Calculated properties

* Pt5AgSn2 (space group P4/mmm): r2SCAN D_calc 16.54 g/cm³, decomposition energy (negative if stable) 77 meV/atom, E_coh 5.02 eV atom⁻¹, DOS at EF 0.44 per eV per atom
* K4Ta3NbO12 (space group Amm2): r2SCAN D_calc 6.39 g/cm³, E_coh 6.28 eV atom⁻¹
* Bi13O20 (space group R3): r2SCAN D_calc 9.19 g/cm³, decomposition energy (negative if stable) 21 meV/atom, E_coh 3.87 eV atom⁻¹
* Ca2Y4NiGaGe4 (space group P2_1/m): r2SCAN D_calc 5.11 g/cm³, decomposition energy (negative if stable) 100 meV/atom, E_coh 4.40 eV atom⁻¹, DOS at EF 0.37 per eV per atom